Computed values

monoclinic HfO2 (space group P21/c), Ni on Hf's site | r2SCAN with HSE06 band edges (remark: less sure for a partly filled d or f shell; the host's gap may be too narrow; this method missed its lab check) | (+2/0) defect level above the top of the valence band: 0.71 eV | (+2/0) defect level below the bottom of the conduction band: 4.97 eV | (0/−1) defect level above the top of the valence band: 1.42 eV | (0/−1) defect level below the bottom of the conduction band: 4.26 eV | (−1/−2) defect level above the top of the valence band: 1.83 eV | (−1/−2) defect level below the bottom of the conduction band: 3.86 eV
zinc-blende ZnSe (space group F-43m), interstitial W | DD-RSH-CAM (remark: a lower state may be missing; spin-orbit coupling matters here, and is left out; less sure for a partly filled d or f shell; this method missed its lab check) | (+3/+2) defect level above the top of the valence band: 1.14 eV | (+3/+2) defect level below the bottom of the conduction band: 1.94 eV | (+2/+1) defect level above the top of the valence band: 1.91 eV | (+2/+1) defect level below the bottom of the conduction band: 1.17 eV | (+1/0) defect level above the top of the valence band: 2.66 eV | (+1/0) defect level below the bottom of the conduction band: 0.42 eV
beta-silicon nitride, Hf-on-Si substitution (Hf_{Si}), net spin 0 μB at charge 0 and 1 μB at charge -1 | r²SCAN (remark: this method missed its lab check) | (0/−1) defect level above the top of the valence band: 4.07 eV | (0/−1) defect level below the bottom of the conduction band: 0.91 eV
beta-Ga2O3 (space group C2/m), interstitial Mn | r2SCAN with HSE06 band edges (remark: a lower state may be missing; less sure for a partly filled d or f shell; the host's gap may be too narrow) | (+2/+1) defect level above the top of the valence band: 3.64 eV | (+2/+1) defect level below the bottom of the conduction band: 0.56 eV
low quartz (silica), Zn-on-Si substitution (Zn_{Si}), net spin 1 μB at charge +1 and 0 μB at charge 0, in a metastable form at charge +1 | DD-r2SCAN (remark: it has rearranged away from the named sites; the same atoms are lower as another defect) | (+1/0) defect level above the top of the valence band: 2.58 eV | (+1/0) defect level below the bottom of the conduction band: 8.00 eV
Sn on S's site in free-standing monolayer PdS2 (pentagonal) | r2SCAN+rVV10 (remark: such values missed their lab check) | (0/−1) defect level above the top of the valence band: 1.29 eV | (0/−1) defect level below the bottom of the conduction band: 0.15 eV | vacuum-aligned ε(0/-1): -4.46 eV
c-silicon, Bi–vacancy pair (E center) (Bi_{Si}–Vac_{Si}), net spin 2 μB at charge +1 and 1 μB at charge 0 | HSE (remark: the spin is unsure; may be a broken-symmetry spin state) | (+1/0) defect level above the top of the valence band: 0.18 eV | (+1/0) defect level below the bottom of the conduction band: 0.96 eV
Al7 Ga1 N8 (space group Cm), Ni at an interstitial site (Niᵢ), an ordered alloy | DD-RSH-CAM (remark: a lower state may be missing; less sure for a partly filled d or f shell; this method missed its lab check) | (+2/+1) defect level above the top of the valence band: 3.16 eV | (+2/+1) defect level below the bottom of the conduction band: 2.82 eV | (+1/0) defect level above the top of the valence band: 4.81 eV | (+1/0) defect level below the bottom of the conduction band: 1.18 eV
P on S's site in free-standing monolayer SnS (puckered) | r2SCAN+rVV10 + SOC (remark: an unsure charge correction; such values missed their lab check) | (+2/+1) defect level above the top of the valence band: -0.48 eV | (+2/+1) defect level below the bottom of the conduction band: 2.27 eV | vacuum-aligned ε(+2/+1): -5.44 eV
zinc-blende ZnS (space group F4̄3m), Ge-on-Zn substitution (Ge_{Zn}), in its lowest form at each charge | r²SCAN (remark: not checked against measurements) | (+2/+1) defect level above the top of the valence band: 1.06 eV | pressure coefficient of the (+2/+1) charge transition level with respect to the valence band edge: 0 meV/GPa | pressure coefficient of E_C − ε(+2/+1): 59 meV/GPa
vacant Ga site in freestanding monolayer GaSe | HSE (remark: such values missed their lab check) | (+1/0) defect level above the top of the valence band: 0.72 eV | (+1/0) defect level below the bottom of the conduction band: 2.12 eV | vacuum-aligned ε(+1/0): -5.59 eV | (0/−1) defect level above the top of the valence band: 0.78 eV | (0/−1) defect level below the bottom of the conduction band: 2.07 eV | vacuum-aligned ε(0/-1): -5.54 eV
ZB indium phosphide, Au-on-In substitution (Au_{In}), net spin 3 μB at charge +1 and 2 μB at charge 0 | DD-r2SCAN (remark: the spin is unsure) | (+1/0) defect level above the top of the valence band: 0.11 eV | (+1/0) defect level below the bottom of the conduction band: 1.37 eV [observed: InP (F-43m): defect level below the conduction band 0.55 eV (for Au, donor, isolated substitutional, DLTS), defect level below the conduction band 0.55 eV (for Au, donor, substitutional, DLTS)]
carbon (C) (space group Fd3̄m), substitutional Ni dopant (Ni_{C}), in its lowest form at each charge | DD-r2SCAN (remark: the spin is unsure) | (+1/0) defect level above the top of the valence band: 1.49 eV | pressure coefficient of the (+1/0) charge transition level with respect to the valence band edge: 3 meV/GPa | pressure coefficient of E_C − ε(+1/0): 2 meV/GPa
Cu_int inside the layer in free-standing InSe monolayer | r2SCAN+rVV10 (remark: a shallow level, mostly set by the cell's size; depends on the cell's size; the same atoms are lower as another defect; such values missed their lab check) | (+1/0) defect level above the top of the valence band: 1.68 eV | (+1/0) defect level below the bottom of the conduction band: 0.39 eV | vacuum-aligned ε(+1/0): -4.59 eV
Si substituting for Hf in free-standing monolayer 1T-HfS₂ | r2SCAN+rVV10 + SOC (remark: one charge is never the lowest in HSE06 (negative U); such values missed their lab check) | (+2/+1) defect level above the top of the valence band: -0.04 eV | (+2/+1) defect level below the bottom of the conduction band: 1.61 eV | vacuum-aligned ε(+2/+1): -6.68 eV | (+1/0) defect level above the top of the valence band: -0.51 eV | (+1/0) defect level below the bottom of the conduction band: 2.07 eV | vacuum-aligned ε(+1/0): -7.15 eV
4H-SiC (space group P63mc), Ag on Si's site, on the hexagonal site of Si, net spin 3 μB at charge 0 and 2 μB at charge -1 | DD-r2SCAN (remark: the spin is unsure) | (0/−1) defect level above the top of the valence band: 1.66 eV | (0/−1) defect level below the bottom of the conduction band: 1.84 eV
B3 aluminum phosphide, H at an interstitial site (Hᵢ) | r2SCAN with HSE06 band edges | (+1/−1) defect level above the top of the valence band: 1.40 eV | (+1/−1) defect level below the bottom of the conduction band: 0.89 eV
an adatom of Sn on free-standing monolayer 2H-MoTe2 | r2SCAN+rVV10 (remark: such values missed their lab check) | (+2/+1) defect level above the top of the valence band: -0.18 eV | (+2/+1) defect level below the bottom of the conduction band: 1.36 eV | vacuum-aligned ε(+2/+1): -5.26 eV | (+1/0) defect level above the top of the valence band: 0.45 eV | (+1/0) defect level below the bottom of the conduction band: 0.72 eV | vacuum-aligned ε(+1/0): -4.62 eV
single Ti atom adsorbed on a free-standing β-arsenene monolayer | HSE (remark: depends on the cell's size; such values missed their lab check) | (+1/0) defect level above the top of the valence band: 0.62 eV | (+1/0) defect level below the bottom of the conduction band: 1.65 eV | vacuum-aligned ε(+1/0): -5.24 eV
rutile tin dioxide (space group P4₂/mnm), N at an interstitial site (Nᵢ) | HSE (remark: a lower state may be missing; a charge may not be stable; the host's gap may be too narrow; this method missed its lab check) | (+2/+1) defect level above the top of the valence band: 1.62 eV | (+2/+1) defect level below the bottom of the conduction band: 1.24 eV | (+1/0) defect level above the top of the valence band: 1.77 eV | (+1/0) defect level below the bottom of the conduction band: 1.10 eV
amorphous indium gallium zinc oxide (In:Ga:Zn = 3:2:1 in atomic ratio) with interstitial oxygen, at a site where it rests at charge 0 as a peroxide ion, with O bonded to Ga at 1.91 Å, In at 2.16 Å, and O bonded to Zn at 1.98 Å, Ga at 2.01 Å | HSE (remark: a learned potential made the glass; not checked against measurements, and a related check on crystals missed; one site in one model) | (0/−2) defect level above the top of the valence band: 1.59 eV
CuAu-I ordered InGaAs2 (space group P-4m2), vacancy of As next to a vacancy of Ga, an ordered alloy, in its lowest form at each charge | HSE (remark: not checked against measurements) | (0/−2) defect level above the top of the valence band: 0.45 eV | pressure coefficient of the (0/-2) charge transition level with respect to the valence band edge: -93 meV/GPa | pressure coefficient of E_C − ε(0/-2): 197 meV/GPa
indium gallium zinc oxide (ZnInGaO₄) (space group R3m), P-on-O substitution (P_{O}), on the 3a site with 3 Ga neighbours at a mean 1.91 Å | r2SCAN with HSE06 band edges (remark: a lower state may be missing; an unsure finite-size correction; the host's gap may be too narrow; the carriers probably lie mostly on the host's atoms; this method missed its lab check) | (+5/+3) defect level above the top of the valence band: 1.76 eV | (+5/+3) defect level below the bottom of the conduction band: 1.27 eV | (+3/+1) defect level above the top of the valence band: 1.90 eV | (+3/+1) defect level below the bottom of the conduction band: 1.12 eV
HZO (HfZrO₄) (space group Pc), Al–N complex (Al_{Hf}–N_{O}), an ordered alloy, in its lowest form at each charge | DD-r2SCAN (remark: the pair may not be bound; its two charges lie on unlike sites or axes; not checked against measurements) | (+1/−2) defect level above the top of the valence band: 2.80 eV | pressure coefficient of the (+1/-2) charge transition level with respect to the valence band edge: -2 meV/GPa | pressure coefficient of E_C − ε(+1/-2): 16 meV/GPa
single Pd atom adsorbed on a suspended 2H-MoSe₂ monolayer | r2SCAN+rVV10 + SOC (remark: such values missed their lab check) | (0/−1) defect level above the top of the valence band: 2.17 eV | (0/−1) defect level below the bottom of the conduction band: -0.71 eV | vacuum-aligned ε(0/-1): -3.31 eV
cubic boron arsenide (space group F4̄3m), Ge-on-B substitution (Ge_{B}) | r2SCAN with HSE06 band edges + a hydrogenic model with r2SCAN's band mass (remark: this method missed its lab check) | (+1/0) defect level above the top of the valence band: 1.78 eV | (+1/0) defect level below the bottom of the conduction band: 0.05 eV
rhombohedral aluminum fluoride, C at an interstitial site (Cᵢ) | HSE (remark: a lower state may be missing; the host's gap may be too narrow; this method missed its lab check) | (+2/0) defect level above the top of the valence band: 4.41 eV | (+2/0) defect level below the bottom of the conduction band: 6.13 eV | (0/−1) defect level above the top of the valence band: 7.41 eV | (0/−1) defect level below the bottom of the conduction band: 3.13 eV | (−1/−2) defect level above the top of the valence band: 10.05 eV | (−1/−2) defect level below the bottom of the conduction band: 0.48 eV
tungstenite (tungsten disulfide) (space group P6₃/mmc), Br-on-S substitution (Br_{S}) | G0W0@r2SCAN + r2SCAN+rVV10 relaxation energies (remark: not converged with the cell's size; not checked against measurements) | (+1/0) defect level above the top of the valence band: 1.15 eV
α-gallium nitride, Re-on-Ga substitution (Re_{Ga}), net spin 2 μB at charge +2 and 1 μB at charge +1 | HISS (remark: this method missed its lab check) | (+2/+1) defect level above the top of the valence band: 2.29 eV | (+2/+1) defect level below the bottom of the conduction band: 1.77 eV
single Pb atom inserted into an organosilicate glass network (SiCOH) with a 2:3 ratio of methyl groups to Si atoms, mean over cells' lowest sites | DD-PBE0 on r2SCAN geometries (remark: not checked against measurements; the glass is a bond-switching model) | (+2/+1) defect level above the top of the valence band: 4.19 eV | (+1/0) defect level above the top of the valence band: 5.88 eV
an adatom of C on free-standing monolayer 2H-MoS2 | r2SCAN+rVV10 + SOC (remark: the same atoms are lower as another defect; such values missed their lab check) | (0/−1) defect level above the top of the valence band: 1.96 eV | (0/−1) defect level below the bottom of the conduction band: -0.23 eV | vacuum-aligned ε(0/-1): -4.16 eV
rutile germanium dioxide (space group P4₂/mnm), F at an interstitial site (Fᵢ) | DD-RSH-CAM (remark: a lower state may be missing; the host's gap may be too wide; this method missed its lab check) | (+1/−1) defect level above the top of the valence band: 3.77 eV | (+1/−1) defect level below the bottom of the conduction band: 1.46 eV